Calculated properties

We ran r²SCAN on Na3LaO3 [P-31m, #162] and found that its bulk elastic modulus is 65 GPa.

When Ca2Ni5Cu12 [R-3m, #166] is calculated with r²SCAN, the bulk elastic modulus is 127 GPa.